[DFT (PBE)] YSc₂InN₄ (No. 10), +0.5% [001] uniaxial strain (remark: doubtful): mean electronic relative permittivity = 10.16, long-wavelength refractive index (mean over directions) = 3.187